1. Cs2W3O9(TeO3) (P63, #173): vdW-DF3-opt2 formation energy -2.20 eV/atom